DFT results

TiO2(B) [C2/m], +0.5% uniaxial strain along [010] | PET-MAD-S 1.6 (machine-learned potential) | strain energy per atom: 0.214 meV/atom | tension-positive uniaxial stress: 1.142 GPa
PbSe2 [I4/mcm], +1.5% biaxial strain in the (001) plane | GFN1-xTB (tight binding) | strain energy per atom: 4.584 meV/atom | average in-plane stress (tensile positive): 2.119 GPa